First-principles data

MnRe2O8 (manganese(II) perrhenate) in C2/m was studied in r2SCAN+U+rVV10, where its lattice vibrational free energy at 50 K equals 72 meV atom⁻¹, its lattice vibrational free energy at 100 K equals 69 meV atom⁻¹, its lattice vibrational free energy at 200 K equals 55 meV atom⁻¹, its lattice vibrational free energy at 298 K equals 34 meV atom⁻¹, its lattice vibrational free energy at 600 K equals -66 meV atom⁻¹ and its lattice vibrational free energy at 1000 K equals -252 meV atom⁻¹.

Within r2SCAN+U, SrMoSbO6 in P-31c is found to have a lattice vibrational free energy at 50 K of 66 meV atom⁻¹, a lattice vibrational free energy at 100 K of 64 meV atom⁻¹, a lattice vibrational free energy at 200 K of 54 meV atom⁻¹, a lattice vibrational free energy at 298 K of 36 meV atom⁻¹, a lattice vibrational free energy at 600 K of -54 meV atom⁻¹ and a lattice vibrational free energy at 1000 K of -229 meV atom⁻¹.

Within DFT-r2SCAN, MgTe2O5 in Pbcn is found to have a lattice vibrational free energy at 50 K of 63 meV atom⁻¹, a lattice vibrational free energy at 100 K of 61 meV atom⁻¹, a lattice vibrational free energy at 200 K of 50 meV atom⁻¹, a lattice vibrational free energy at 298 K of 31 meV atom⁻¹, a lattice vibrational free energy at 600 K of -64 meV atom⁻¹ and a lattice vibrational free energy at 1000 K of -244 meV atom⁻¹.

Na3AgS2 in Ibam was studied in DFT-r2SCAN, where its lattice vibrational free energy at 50 K equals 30 meV atom⁻¹, its lattice vibrational free energy at 100 K equals 26 meV atom⁻¹, its lattice vibrational free energy at 200 K equals 6 meV atom⁻¹, its lattice vibrational free energy at 298 K equals -26 meV atom⁻¹, its lattice vibrational free energy at 600 K equals -164 meV atom⁻¹ and its lattice vibrational free energy at 1000 K equals -406 meV atom⁻¹.

AlGeSe3 in P-31m was studied in r2SCAN+rVV10, where its lattice vibrational free energy at 50 K equals 33 meV atom⁻¹, its lattice vibrational free energy at 100 K equals 29 meV atom⁻¹, its lattice vibrational free energy at 200 K equals 11 meV atom⁻¹, its lattice vibrational free energy at 298 K equals -18 meV atom⁻¹, its lattice vibrational free energy at 600 K equals -150 meV atom⁻¹ and its lattice vibrational free energy at 1000 K equals -384 meV atom⁻¹.

SrTeO4 (strontium tellurate) in Pbcn was studied in DFT-r2SCAN, where its lattice vibrational free energy at 50 K equals 67 meV atom⁻¹, its lattice vibrational free energy at 100 K equals 65 meV atom⁻¹, its lattice vibrational free energy at 200 K equals 54 meV atom⁻¹, its lattice vibrational free energy at 298 K equals 36 meV atom⁻¹, its lattice vibrational free energy at 600 K equals -55 meV atom⁻¹ and its lattice vibrational free energy at 1000 K equals -230 meV atom⁻¹.

PdPtS2 in Pmna was studied in DFT-r2SCAN, where its lattice vibrational free energy at 50 K equals 45 meV atom⁻¹, its lattice vibrational free energy at 100 K equals 41 meV atom⁻¹, its lattice vibrational free energy at 200 K equals 26 meV atom⁻¹, its lattice vibrational free energy at 298 K equals 2 meV atom⁻¹, its lattice vibrational free energy at 600 K equals -113 meV atom⁻¹ and its lattice vibrational free energy at 1000 K equals -323 meV atom⁻¹.

Within DFT-r2SCAN, ZrPO4 in Cm is found to have a lattice vibrational free energy at 50 K of 85 meV atom⁻¹, a lattice vibrational free energy at 100 K of 83 meV atom⁻¹, a lattice vibrational free energy at 200 K of 76 meV atom⁻¹, a lattice vibrational free energy at 298 K of 62 meV atom⁻¹, a lattice vibrational free energy at 600 K of -14 meV atom⁻¹ and a lattice vibrational free energy at 1000 K of -168 meV atom⁻¹.

Within r2SCAN+rVV10, Ca5SnTe6 in C2/m is found to have a lattice vibrational free energy at 50 K of 21 meV atom⁻¹, a lattice vibrational free energy at 100 K of 14 meV atom⁻¹, a lattice vibrational free energy at 200 K of -12 meV atom⁻¹, a lattice vibrational free energy at 298 K of -50 meV atom⁻¹, a lattice vibrational free energy at 600 K of -211 meV atom⁻¹ and a lattice vibrational free energy at 1000 K of -485 meV atom⁻¹.

MgFe6Ge6 in P6/mmm was studied in DFT-r2SCAN, where its lattice vibrational free energy at 50 K equals 35 meV atom⁻¹, its lattice vibrational free energy at 100 K equals 32 meV atom⁻¹, its lattice vibrational free energy at 200 K equals 17 meV atom⁻¹, its lattice vibrational free energy at 298 K equals -9 meV atom⁻¹, its lattice vibrational free energy at 600 K equals -131 meV atom⁻¹ and its lattice vibrational free energy at 1000 K equals -352 meV atom⁻¹.

Within DFT-r2SCAN, hafnium tin carbide MAX phase is found to have a lattice vibrational free energy at 50 K of 44 meV atom⁻¹, a lattice vibrational free energy at 100 K of 41 meV atom⁻¹, a lattice vibrational free energy at 200 K of 24 meV atom⁻¹, a lattice vibrational free energy at 298 K of -3 meV atom⁻¹, a lattice vibrational free energy at 600 K of -124 meV atom⁻¹ and a lattice vibrational free energy at 1000 K of -343 meV atom⁻¹.

Within DFT-r2SCAN, Na2AgF4 in P21/c is found to have a lattice vibrational free energy at 50 K of 41 meV atom⁻¹, a lattice vibrational free energy at 100 K of 39 meV atom⁻¹, a lattice vibrational free energy at 200 K of 24 meV atom⁻¹, a lattice vibrational free energy at 298 K of 0.0 meV atom⁻¹, a lattice vibrational free energy at 600 K of -116 meV atom⁻¹ and a lattice vibrational free energy at 1000 K of -328 meV atom⁻¹.

ZrSe2S in P2_1/m was studied in r2SCAN+rVV10, where its lattice vibrational free energy at 50 K equals 33 meV atom⁻¹, its lattice vibrational free energy at 100 K equals 29 meV atom⁻¹, its lattice vibrational free energy at 200 K equals 10 meV atom⁻¹, its lattice vibrational free energy at 298 K equals -20 meV atom⁻¹, its lattice vibrational free energy at 600 K equals -153 meV atom⁻¹ and its lattice vibrational free energy at 1000 K equals -388 meV atom⁻¹.

CuGaTeS in Cc was studied in DFT-r2SCAN, where its lattice vibrational free energy at 50 K equals 31 meV atom⁻¹, its lattice vibrational free energy at 100 K equals 26 meV atom⁻¹, its lattice vibrational free energy at 200 K equals 6 meV atom⁻¹, its lattice vibrational free energy at 298 K equals -25 meV atom⁻¹, its lattice vibrational free energy at 600 K equals -164 meV atom⁻¹ and its lattice vibrational free energy at 1000 K equals -406 meV atom⁻¹.

Within DFT-r2SCAN, ordered ZnSe0.875S0.125 in F-43m is found to have a lattice vibrational free energy at 50 K of 29 meV atom⁻¹, a lattice vibrational free energy at 100 K of 25 meV atom⁻¹, a lattice vibrational free energy at 200 K of 4 meV atom⁻¹, a lattice vibrational free energy at 298 K of -27 meV atom⁻¹, a lattice vibrational free energy at 600 K of -167 meV atom⁻¹ and a lattice vibrational free energy at 1000 K of -411 meV atom⁻¹.

Na3Fe2S4 in Pnma was studied in DFT-r2SCAN, where its lattice vibrational free energy at 50 K equals 35 meV atom⁻¹, its lattice vibrational free energy at 100 K equals 31 meV atom⁻¹, its lattice vibrational free energy at 200 K equals 14 meV atom⁻¹, its lattice vibrational free energy at 298 K equals -14 meV atom⁻¹, its lattice vibrational free energy at 600 K equals -142 meV atom⁻¹ and its lattice vibrational free energy at 1000 K equals -370 meV atom⁻¹.

Ca2MnAlSe5 in Cmc2_1 was studied in DFT-r2SCAN, where its lattice vibrational free energy at 50 K equals 28 meV atom⁻¹, its lattice vibrational free energy at 100 K equals 23 meV atom⁻¹, its lattice vibrational free energy at 200 K equals 2 meV atom⁻¹, its lattice vibrational free energy at 298 K equals -31 meV atom⁻¹, its lattice vibrational free energy at 600 K equals -175 meV atom⁻¹ and its lattice vibrational free energy at 1000 K equals -424 meV atom⁻¹.

CuSc5Te8 in F-43m was studied in r2SCAN+rVV10, where its lattice vibrational free energy at 50 K equals 24 meV atom⁻¹, its lattice vibrational free energy at 100 K equals 17 meV atom⁻¹, its lattice vibrational free energy at 200 K equals -8 meV atom⁻¹, its lattice vibrational free energy at 298 K equals -44 meV atom⁻¹, its lattice vibrational free energy at 600 K equals -200 meV atom⁻¹ and its lattice vibrational free energy at 1000 K equals -467 meV atom⁻¹.

Within r2SCAN+U, Ba2NiUO6 in Fm-3m is found to have a lattice vibrational free energy at 50 K of 50 meV atom⁻¹, a lattice vibrational free energy at 100 K of 47 meV atom⁻¹, a lattice vibrational free energy at 200 K of 33 meV atom⁻¹, a lattice vibrational free energy at 298 K of 10 meV atom⁻¹, a lattice vibrational free energy at 600 K of -99 meV atom⁻¹ and a lattice vibrational free energy at 1000 K of -301 meV atom⁻¹.

Ca6PtO8 in Fm-3m was studied in DFT-r2SCAN, where its lattice vibrational free energy at 50 K equals 59 meV atom⁻¹, its lattice vibrational free energy at 100 K equals 58 meV atom⁻¹, its lattice vibrational free energy at 200 K equals 50 meV atom⁻¹, its lattice vibrational free energy at 298 K equals 34 meV atom⁻¹, its lattice vibrational free energy at 600 K equals -54 meV atom⁻¹ and its lattice vibrational free energy at 1000 K equals -226 meV atom⁻¹.

CsSbO(OH)4 in P-1 was studied in DFT-r2SCAN, where its lattice vibrational free energy at 50 K equals 152 meV atom⁻¹, its lattice vibrational free energy at 100 K equals 150 meV atom⁻¹, its lattice vibrational free energy at 200 K equals 140 meV atom⁻¹, its lattice vibrational free energy at 298 K equals 125 meV atom⁻¹, its lattice vibrational free energy at 600 K equals 49 meV atom⁻¹ and its lattice vibrational free energy at 1000 K equals -97 meV atom⁻¹.

Within DFT-r2SCAN, ZnPtIrO6 in P-31c is found to have a lattice vibrational free energy at 50 K of 70 meV atom⁻¹, a lattice vibrational free energy at 100 K of 68 meV atom⁻¹, a lattice vibrational free energy at 200 K of 59 meV atom⁻¹, a lattice vibrational free energy at 298 K of 43 meV atom⁻¹, a lattice vibrational free energy at 600 K of -42 meV atom⁻¹ and a lattice vibrational free energy at 1000 K of -209 meV atom⁻¹.

ErMnO3 in Pnma was studied in r2SCAN+U, where its lattice vibrational free energy at 50 K equals 63 meV atom⁻¹, its lattice vibrational free energy at 100 K equals 61 meV atom⁻¹, its lattice vibrational free energy at 200 K equals 52 meV atom⁻¹, its lattice vibrational free energy at 298 K equals 35 meV atom⁻¹, its lattice vibrational free energy at 600 K equals -53 meV atom⁻¹ and its lattice vibrational free energy at 1000 K equals -226 meV atom⁻¹.

NiRhAs in P4/nmm was studied in DFT-r2SCAN, where its lattice vibrational free energy at 50 K equals 33 meV atom⁻¹, its lattice vibrational free energy at 100 K equals 30 meV atom⁻¹, its lattice vibrational free energy at 200 K equals 13 meV atom⁻¹, its lattice vibrational free energy at 298 K equals -14 meV atom⁻¹, its lattice vibrational free energy at 600 K equals -141 meV atom⁻¹ and its lattice vibrational free energy at 1000 K equals -369 meV atom⁻¹.

As2Se3 (arsenic triselenide) in P-1 was studied in r2SCAN+rVV10, where its lattice vibrational free energy at 50 K equals 25 meV atom⁻¹, its lattice vibrational free energy at 100 K equals 19 meV atom⁻¹, its lattice vibrational free energy at 200 K equals -7 meV atom⁻¹, its lattice vibrational free energy at 298 K equals -43 meV atom⁻¹, its lattice vibrational free energy at 600 K equals -199 meV atom⁻¹ and its lattice vibrational free energy at 1000 K equals -465 meV atom⁻¹.

Within DFT-r2SCAN, SrIrTeO6 in P312 is found to have a lattice vibrational free energy at 50 K of 68 meV atom⁻¹, a lattice vibrational free energy at 100 K of 66 meV atom⁻¹, a lattice vibrational free energy at 200 K of 56 meV atom⁻¹, a lattice vibrational free energy at 298 K of 39 meV atom⁻¹, a lattice vibrational free energy at 600 K of -49 meV atom⁻¹ and a lattice vibrational free energy at 1000 K of -220 meV atom⁻¹.

Within r2SCAN+rVV10, SrHI (strontium hydride iodide) in P4/nmm is found to have a lattice vibrational free energy at 50 K of 62 meV atom⁻¹, a lattice vibrational free energy at 100 K of 57 meV atom⁻¹, a lattice vibrational free energy at 200 K of 36 meV atom⁻¹, a lattice vibrational free energy at 298 K of 6 meV atom⁻¹, a lattice vibrational free energy at 600 K of -120 meV atom⁻¹ and a lattice vibrational free energy at 1000 K of -342 meV atom⁻¹.

Cs2Ag2ZrTe4 in C222 was studied in r2SCAN+rVV10, where its lattice vibrational free energy at 50 K equals 15 meV atom⁻¹, its lattice vibrational free energy at 100 K equals 6 meV atom⁻¹, its lattice vibrational free energy at 200 K equals -28 meV atom⁻¹, its lattice vibrational free energy at 298 K equals -74 meV atom⁻¹, its lattice vibrational free energy at 600 K equals -259 meV atom⁻¹ and its lattice vibrational free energy at 1000 K equals -564 meV atom⁻¹.

Cu2GaAlTe4 in I-42m was studied in r2SCAN+rVV10, where its lattice vibrational free energy at 50 K equals 26 meV atom⁻¹, its lattice vibrational free energy at 100 K equals 21 meV atom⁻¹, its lattice vibrational free energy at 200 K equals -3 meV atom⁻¹, its lattice vibrational free energy at 298 K equals -37 meV atom⁻¹, its lattice vibrational free energy at 600 K equals -187 meV atom⁻¹ and its lattice vibrational free energy at 1000 K equals -444 meV atom⁻¹.

Within r2SCAN+U, SrCaCoF7 in Pnma is found to have a lattice vibrational free energy at 50 K of 47 meV atom⁻¹, a lattice vibrational free energy at 100 K of 45 meV atom⁻¹, a lattice vibrational free energy at 200 K of 32 meV atom⁻¹, a lattice vibrational free energy at 298 K of 9 meV atom⁻¹, a lattice vibrational free energy at 600 K of -99 meV atom⁻¹ and a lattice vibrational free energy at 1000 K of -301 meV atom⁻¹.

SrRh2(P2O7)2 in P-1 was studied in DFT-r2SCAN, where its lattice vibrational free energy at 50 K equals 94 meV atom⁻¹, its lattice vibrational free energy at 100 K equals 93 meV atom⁻¹, its lattice vibrational free energy at 200 K equals 86 meV atom⁻¹, its lattice vibrational free energy at 298 K equals 73 meV atom⁻¹, its lattice vibrational free energy at 600 K equals 2 meV atom⁻¹ and its lattice vibrational free energy at 1000 K equals -143 meV atom⁻¹.

Within r2SCAN+rVV10, C3H5KN2O5 in Pnnm is found to have a lattice vibrational free energy at 50 K of 178 meV atom⁻¹, a lattice vibrational free energy at 100 K of 176 meV atom⁻¹, a lattice vibrational free energy at 200 K of 168 meV atom⁻¹, a lattice vibrational free energy at 298 K of 156 meV atom⁻¹, a lattice vibrational free energy at 600 K of 93 meV atom⁻¹ and a lattice vibrational free energy at 1000 K of -32 meV atom⁻¹.